Calculated properties

α-AlF3(01-12) at its sixfold site, reaction Al(CH3)* + 2 F* → Al vacancy + AlF2(CH3)(g) at a top Al atom (originally bonded to 6 F), 1.92 nm² cell by rev-vdW-DF2//r²SCAN+rVV10 (remark: not checked against measurements) => ΔE_des of the etch product 4.47 eV
fluorinated monoclinic HfO2(-111), with 18.3 F per nm², reaction Hf(CF3COO)4* → Hf vacancy + Hf(CF3COO)4(g) at a top Hf atom (originally bonded to 6 F; already out on the surface, 6.3 Å from its lattice site), in a rebuilt form of the surface, 1.31 nm² cell by r²SCAN+rVV10 (remark: not checked against measurements; crowded by its periodic images; includes a rearrangement of the surface; the surface has many rebuilt forms, and lower ones may exist; the surface is metastable, as it has a lower form) => ΔE_des of the etch product 4.89 eV